Calculated properties

* RuAl bicrystal (CsCl structure type) with Al atoms replaced by Ru at its Σ9 (221)[11̄0] symmetric tilt boundary, GB solute coverage = 3.75 atoms nm⁻²: LAK + Landauer transport (remark: the same calculation in r2SCAN missed its lab check on pure metals' clean boundaries; may not be converged) ΔRA relative to the clean boundary 0.65 fΩ m², areal resistance 1.55 fΩ m², mean probability of electron backscattering at the interface 68.1 %, G/A (Landauer) 0.4392 ×10¹⁵ S/m²
* nitrogen-containing Σ = 7 (321)[1̄11] symmetrical tilt boundary in face-centred cubic Rh, interstitial solute, N/A = 1.23 nm⁻²: LAK + Landauer transport (remark: the same calculation in r2SCAN missed its lab check on pure metals' clean boundaries; may not be converged) ΔRA relative to the clean boundary -0.006 fΩ m², areal resistance 0.489 fΩ m², mean probability of electron backscattering at the interface 53.2 %, G/A (Landauer) 1.089 ×10¹⁵ S/m²